crystal & case & theory & remark & log10 of the prefactor of desorption of the gaseous product in s⁻¹ at 250 °C \\
\hline
bare Mo(110) & reaction [CHO2]* + Mo(CO)6 → [CHO2]Mo(CO)5* + CO at a full inhibitor layer of HCOOH (bound by HCOOH → CHO2* + ½ H2; 7.2 per nm²), less one molecule per cell,, 1.54 nm² cell, gas at 10 Pa & transition-state theory on r2SCAN+rVV10 & not checked against measurements; with estimated vibrations & 19.0 \\
amorphous SiO2 with 4.1 OH/nm² & reaction O-H* + Ru(EtCp)2 → O-Ru(EtCp)* + EtCpH (Ru(EtCp)2 = bis(ethylcyclopentadienyl)ruthenium) at a full inhibitor layer of 2,2,6,6-tetramethyl-3,5-heptanedione (enol) (bound by Hthd + OH* → C11H19O2* + H2O; 1.4 per nm²), 1.45 nm² cell, gas at 10 Pa & transition-state theory on r2SCAN+rVV10 & not checked against measurements; one patch of a glass that a learned potential made; the reference layer relaxed to a lower form; the slab has a lower form; with estimated vibrations & 20.5 \\